Simulation summary

RbTe2O6 (Fd-3m)
functional: GGA-PBE
lowest zone-center optical phonon frequency (negative if imaginary): 37.84 1/cm

PdNiGe (P63/mmc, no. 194)
functional: PET-OMat-S (machine-learned potential)
lowest zone-center optical phonon frequency (negative if imaginary): 33.52 1/cm

Hg4Zn2Se3Te3 (Pm)
functional: PET-OMat-S (machine-learned potential)
lowest zone-center optical phonon frequency (negative if imaginary): 15.06 1/cm

Mg2Zn3S4Se (R3m, no. 160), constrained to the Cd2Zn3S4Se lattice
functional: GGA-PBEsol
lowest zone-center optical phonon frequency (negative if imaginary): 38.97 1/cm
mean high-frequency relative permittivity: 5.508
zero-frequency electronic refractive index (directional average): 2.347